Calculated properties

CCSD(T) with measured sublimation enthalpies gives the reaction Mo(C6H6)(CO)3(g) + 3/4 CH3CH(CH3)OH(g) → Mo(s) + 5/4 C6H6(g) + 3/4 CH3C(CH3)O(g) + 3/2 CO2(g) a change in enthalpy on reaction, ΔH, at 298 K of -1.14 eV.